Calculated properties

PET-OMat-S (machine-learned potential) gives WRh$_2$Al [#123] (+1% biaxial strain in the (100) plane) a strain energy per atom of 4.255 meV per atom and an average in-plane normal stress (+ tensile, − compressive) of 4.692 GPa.

r2SCAN predicts that B3 beryllium sulfide (+2% biaxial strain in the (001) plane) has a volume of 14.8 A^3/atom.

r²SCAN+D3(BJ) gives GaAlNP [#31] a volume of 15.1 A^3/atom.

SevenNet-0 (machine-learned potential) gives Ga6As3Sb2Bi [C2/m] a ΔH$_f$ of -0.04 eV/atom.

HSE06 predicts that HfMoCo$_2$Si$_4$ [#47] has a Θ$_D$ (elastic) of 311.9 K.

SevenNet-0+D3(BJ) (machine-learned potential) predicts that ordered Zn$_{0.5}$Cd$_{0.5}$S$_{0.25}$Se$_{0.75}$ [#113] (remark: without LO-TO splitting) has a maximum zone-center phonon frequency (no LO-TO splitting) of 272 cm-1.

r2SCAN predicts that CaCdCu$_4$O$_6$ [#11] has a Poisson's ratio ν$_H$ in the Hill approximation of 0.316, a polycrystalline longitudinal sound velocity of 4.692 km/s, an isotropic aggregate V$_S$ of 2.432 km/s and a Θ$_D$ (elastic) of 354.0 K.

r2SCAN predicts that Hf$_2$InTe$_4$ [#10] (+3% uniaxial strain along [010]) has a volume of 34.4 A^3/atom.